Computed values

K2PdSi5S12 in I4/mcm
functional: HSE06
calculated band gap: 3.11 eV

(001)-oriented HfBa2O4 surface in I4/mmm
functional: r²SCAN
surface energy: 0.59 J/m²

W6GdLa3O24 in C2
functional: r²SCAN
density: 6.81 g/cm³
energy above competing phases: 31 meV/atom
cohesive energy: 6.70 eV/atom

SnMgAs2 in Pna21
functional: r2SCAN+rVV10
density: 4.44 g/cm³
energy above competing phases: -20 meV/atom
cohesive energy: 3.25 eV/atom